Task: estimate the DFT-r2SCAN result for monoclinic (P21/c) HfO2 with Yb on 6.25% of the cation sites and compensating vacancies on 1.56% of the O sites (stress-free, one quasi-random Hf30Yb2O63 cell) (remark: not checked against measurements).
Answer: mean optical permittivity 4.49

Task: estimate the DFT-r2SCAN result for HfO$_{2}$ in the tetragonal P42/nmc structure with Yb replacing 18.8% of the cations, charge-balanced by vacancies on 4.69% of the O sites (unstressed, disorder represented by a single Hf$_{26}$Yb$_{6}$O$_{61}$ quasirandom cell) (remark: not checked against measurements; the tetragonal cell is distorted, and is tetragonal only on average; nearer to cubic than to tetragonal).
Answer: mean optical permittivity 4.57

Q: What does DFT-PBEsol give for monoclinic (P21/c) ZrO2 with Gd on 12.5% of the cation sites and Ta on 12.5% of the cation sites (stress-free, one quasi-random Zr24Gd4Ta4O64 cell) (remark: not checked against measurements)?
A: The mean optical permittivity is 5.32.

Task: estimate the DFT-PBEsol result for potassium-doped ZrO$_{2}$ in the polar Pca2_1 phase, K on 6.25% of cation sites with compensating V_O on 4.69% of O sites (unstressed, disorder represented by a single Zr$_{30}$K$_{2}$O$_{61}$ quasirandom cell) (remark: not checked against measurements; a more distorted form of the stress-free polar phase is lower).
Answer: mean optical permittivity 5.31

Task: estimate the DFT-PBEsol result for tetragonal (P42/nmc) Hf$_{0.5}$Zr$_{0.5}$O$_{2}$ co-doped with La on 3.12% and Al on 3.12% of the cation sites, with compensating vacancies on 1.56% of the O sites (unstressed, disorder represented by a single Hf$_{15}$Zr$_{15}$LaAlO$_{63}$ quasirandom cell) (remark: not checked against measurements; the tetragonal cell is distorted, and is tetragonal only on average; the cell is held, and may deform if free).
Answer: mean optical permittivity 5.31

Q: What does DFT-HSE06 give for ZrO$_{2}$ in the tetragonal P42/nmc structure with Ba replacing 6.25% of the cations, charge-balanced by vacancies on 3.12% of the O sites (unstressed, disorder represented by a single Zr$_{30}$Ba$_{2}$O$_{62}$ quasirandom cell) (remark: not checked against measurements; the tetragonal cell is distorted, and is tetragonal only on average)?
A: The mean optical permittivity is 4.63.

Task: estimate the DFT-PBEsol result for Lu/Ta co-doped tetragonal ZrO$_{2}$ (P42/nmc) with 6.25% Lu and 6.25% Ta on the cation sites (unstressed, disorder represented by a single Zr$_{28}$Lu$_{2}$Ta$_{2}$O$_{64}$ quasirandom cell) (remark: not checked against measurements).
Answer: mean optical permittivity 5.55

Task: estimate the DFT-HSE06 result for tetragonal (P42/nmc) ZrO2 with Cd on 6.25% of the cation sites and compensating vacancies on 3.12% of the O sites (stress-free, one quasi-random Zr30Cd2O62 cell) (remark: not checked against measurements; the tetragonal cell is distorted, and is tetragonal only on average).
Answer: mean optical permittivity 4.64

Task: estimate the DFT-HSE06 result for tetragonal (P42/nmc) ZrO2 with La on 6.25% of the cation sites, Si on 3.12% of the cation sites and compensating vacancies on 1.56% of the O sites (stress-free, one quasi-random Zr29La2SiO63 cell) (remark: not checked against measurements).
Answer: mean optical permittivity 4.64

Q: What does DFT-r2SCAN give for monoclinic (P21/c) HfO2 with Er on 18.8% of the cation sites and compensating vacancies on 4.69% of the O sites (stress-free, one quasi-random Hf26Er6O61 cell) (remark: not checked against measurements)?
A: The mean optical permittivity is 4.37.

Q: What does DFT-PBEsol give for neodymium-doped ZrO$_{2}$ in the polar Pca2_1 phase, Nd on 6.25% of cation sites with compensating V_O on 1.56% of O sites (unstressed, disorder represented by a single Zr$_{30}$Nd$_{2}$O$_{63}$ quasirandom cell) (remark: not checked against measurements)?
A: The mean optical permittivity is 5.45.

Q: What does DFT (LDA) give for Y/Nb co-doped tetragonal ZrO$_{2}$ (P42/nmc) with 6.25% Y and 6.25% Nb on the cation sites (ε$_{xx}$ = ε$_{yy}$ = 0% referred to the polar phase's (001) plane, this phase's own lowest-energy orientation, one SQS realization, Zr$_{28}$Y$_{2}$Nb$_{2}$O$_{64}$) (remark: not checked against measurements)?
A: The mean optical permittivity is 5.56.

Q: What does DFT (LDA) give for tetragonal (P42/nmc) ZrO$_{2}$ co-doped with La on 6.25% and Gd on 6.25% of the cation sites, with compensating vacancies on 3.12% of the O sites (unstressed, disorder represented by a single Zr$_{28}$La$_{2}$Gd$_{2}$O$_{62}$ quasirandom cell) (remark: not checked against measurements)?
A: The mean optical permittivity is 5.44.

Task: estimate the DFT-r2SCAN result for tetragonal (P42/nmc) ZrO2 with In on 6.25% of the cation sites and compensating vacancies on 1.56% of the O sites (clamped to the polar phase's (001) plane at 0% biaxial strain, in its own lowest orientation, one quasi-random Zr30In2O63 cell) (remark: not checked against measurements).
Answer: mean optical permittivity 5.00

Task: estimate the r²SCAN+rVV10 result for W:HfO$_{2}$, tetragonal P42/nmc, 6.25% cation-site substitution with 3.12% cation-site vacancies as charge compensation (unstressed, disorder represented by a single Hf$_{29}$W$_{2}$O$_{64}$ quasirandom cell) (remark: not checked against measurements; the tetragonal cell is distorted, and is tetragonal only on average; the cell is held, and may deform if free).
Answer: mean optical permittivity 4.76

Task: estimate the DFT-r2SCAN result for polar orthorhombic (Pca21) Hf0.5Zr0.5O2 with Mo on 12.5% of the cation sites and compensating vacancies on 6.25% of the cation sites (stress-free, one quasi-random Zr14Hf12Mo4O64 cell) (remark: not checked against measurements; the polar phase is strongly distorted).
Answer: mean optical permittivity 5.01